HSE06 hybrid DFT run on TlZnAsO4 (P2_1) finished: E_form = -1.35 eV per atom
HSE06 hybrid DFT run on chalcopyrite silver gallium ditelluride finished: calculated energy gap = 1.23 eV [experimental value: band gap 1.32 eV (chalcopyrite, 298 K, direct)]
r2SCAN meta-GGA run on RbBiSe2 (R-3m), (10-14) face finished: molecular H2 adsorption energy (DFT, r2SCAN) = -0.05 eV
r2SCAN meta-GGA run on Pt2Ag3 (R-3m) finished: volumetric mass density = 14.63 g cm⁻³, energy relative to competing phases = 1 meV/atom, E_coh = 4.05 eV per atom, total density of states (TDOS) at EF = 0.37 per eV per atom
r2SCAN meta-GGA run on Sc2MgC (R-3m) finished: maximum on-site magnetic moment = 0.10 Bohr magnetons, μ0M = 0.00 T, absolute spin polarisation at the Fermi level = 0.00 %, E(lowest non-FM order) − E(FM) = -13.2 meV per magnetic atom
r²SCAN+rVV10 run on As3Se4 (C2/m), (11-2) surface finished: E_surf = 0.14 J/m^2
r2SCAN meta-GGA run on C16 copper dialuminide finished: elongation of the equilibrium crystal shape = 1.03, flatness of the crystal's equilibrium form = 1, dominant facet family's share of the equilibrium crystal shape (ECS) area = 30 %, surface energy weighted by Wulff facet area fractions = 1.25 J/m^2, 5 nm particle formation energy = -0.020 eV per atom, equilibrium crystal shape (ECS) sphericity Ψ = 0.97
r2SCAN meta-GGA run on SrCd3O4 (C2/m), (2 0 1) face finished: E_surf = 0.87 J/m^2
HSE06 hybrid DFT run on Rb2HgCl2F2 (I4/mmm) finished: calculated Eg (direct) = 4.65 eV
RPBE run on LuFe4B (P6/mmm), (10-10) surface finished: hydrogen adsorption energy calculated with the RPBE functional = -0.781 eV
r2SCAN meta-GGA run on LiGd5 (Pmma) finished: atomic volume = 31.6 Å³ per atom
HSE06 hybrid DFT run on Bi2InS4I (C2/m) finished: calculated Eg (direct) = 2.14 eV
r2SCAN meta-GGA run on sodium metaniobate (Pmc2_1), (0 1 1) face finished: E_surf = 0.85 J/m^2
r2SCAN meta-GGA run on CrCoB3 (Cmcm) finished: magnetic moment = 0.00 μB/atom
r²SCAN+rVV10 run on ordered InSe0.75S0.25 (P6_3mc) finished: magnetic moment = 0.00 μB/atom
r²SCAN+U run on Li4Mn3Ti5O16 (Cm) finished: shear modulus = 69 GPa, Young's modulus (Y) = 178 GPa
r2SCAN meta-GGA run on Hf36P (P-3m1), no spin finished: volumetric mass density = 12.99 g cm⁻³, E_coh = 6.33 eV per atom, total density of states (TDOS) at EF = 0.617 per eV per atom
r2SCAN meta-GGA run on Pd5AlP (P4/mmm), (1 1 2) face finished: hydrogen adsorption energy calculated with the r²SCAN functional = -0.72 eV, sulfur adsorption energy calculated with the r²SCAN functional = -1.477 eV, E_ads(H) − E_ads(S) (r2SCAN) = 0.76 eV
r²SCAN+rVV10 run on CdIn4Sb4Se (R3m) finished: elongation of the equilibrium crystal shape = 1.03, flatness of the crystal's equilibrium form = 1, dominant facet family's share of the equilibrium crystal shape (ECS) area = 51 %, surface energy weighted by Wulff facet area fractions = 0.52 J/m^2, 5 nm particle formation energy = -0.143 eV per atom, equilibrium crystal shape (ECS) sphericity Ψ = 0.906
HSE06 hybrid DFT run on TiBe3Cd4Sn8P16 (I-4) finished: calculated energy gap = 0.90 eV
optB86b-vdW run on Sb2S (P-3m1) finished: atomic volume = 27.1 Å³ per atom
r2SCAN meta-GGA run on K2CuVSe4 (Fddd), (0 0 1) face finished: ionization potential = 4.49 eV
PET-MAD, on structures that it relaxed and DFT didn't run on Ni2TiSn (Fm-3m), (110) surface (remark: on (110), nearest to Ni and Ti) finished: dissociation barrier of adsorbed H2O (MLIP, on MLIP-relaxed structures) = 0.43 eV, transition-state energy ETS for dissociative adsorption of H2O (ML force field for both relaxation and energies) = -0.48 eV, co-adsorption energy of neighbouring H2O fragments from a machine-learning interatomic potential at its own optimised geometries = -2.12 eV
r²SCAN+rVV10 run on barite-type barium chromate(VI) finished: elongation of the equilibrium crystal shape = 1.02, flatness of the crystal's equilibrium form = 1.05, dominant facet family's share of the equilibrium crystal shape (ECS) area = 36 %, surface energy weighted by Wulff facet area fractions = 0.54 J/m^2, 5 nm particle formation energy = -2.569 eV per atom, equilibrium crystal shape (ECS) sphericity Ψ = 0.911